Computed values

compound, space group, system, method, remark, electron effective mass m* [m0]
rhombohedral Ba2 La1 O6 Sb1, "R-3, no. 148", "-1.5% biaxial strain in the (0001) plane, other dimensions held", DFT (PBEsol), -, 0.64
Ca3Mg6Sb2PAs3, P31m, -, r2SCAN meta-GGA, -, 0.37
rhombohedral Bi2 Ca1 O6 Si1, "R3, no. 146", -, LMBJ, -, 0.75
monoclinic F1 Ga1 N1, "C2/m, no. 12", -, r2SCAN+rVV10, -, 0.82
orthorhombic Ga1 In4 P6 Sc1, "Pmm2, no. 25", -, r2SCAN meta-GGA, -, 0.19
C12H12Cl4N2Ni, P-1, on the lattice of C12H12Cl4N2Pd, r2SCAN+rVV10, -, 1.04
CdI2-type SiS2, P-3m1, -, rev-vdW-DF2, -, 0.37
HfTi3O8, C2/m, -, DFT (PBEsol), doubtful, 0.91
monoclinic Al3 Ga1 Te8 Zn2, "C2, no. 5", -, r2SCAN meta-GGA, -, 0.37
monoclinic Br8 C10 N2, "P21/c, no. 14", -, HSE06+D3(BJ), doubtful, 2.54
AgBiF4, Pmn21, -, AM05, -, 0.59
triclinic Hf1 Li4 Na4 O8 Ti1, "P-1, no. 2", -, r2SCAN meta-GGA, doubtful, 2.28
Mg4Zn2S3Te3, P3m1, at 3 GPa, SOGGA, -, 0.21
trigonal Ca1 Na2 Se2, "P-3m1, no. 164", -, DFT (PBEsol), -, 0.21
hexagonal Cd1 Pb1 Se2, "P63mc, no. 186", "-4.5% uniaxial strain along [11-20], other dimensions held", GLLB-SC, -, 0.29
LiTa3O8, P21/c, -, optB88-vdW, -, 1.74
monoclinic O2 Sc1, "C2/m, no. 12", +1.2% biaxial strain in the (001) plane, r2SCAN meta-GGA, -, 1.61
tetragonal Pb2 Sn1 Sr1 Te4, "P4/mmm, no. 123", +2.25% shear strain between [110] and [001], HSE06 hybrid DFT, -, 0.15
Ca2Al2S5, P-3m1, on the lattice of Ca2Al2Se5, PBEsol+D3(BJ), -, 0.29
half-Heusler TiPtGe, "F-43m, no. 216", "+2.4% biaxial strain in the (110) plane, other dimensions held", r2SCAN meta-GGA, doubtful, 0.58
triclinic C8H9NOS, "P-1, no. 2", -, r2SCAN+rVV10, doubtful, 3.72
orthorhombic O3 Sr1 Zn2, "Immm, no. 71", -, DFT-LDA, -, 0.27
orthorhombic Cl1 Cr2 I1 Se2, "Pmm2, no. 25", -, r2SCAN meta-GGA, doubtful, 0.58
Ba2H3Br, P-3m1, -, DFT (PBEsol), -, 0.50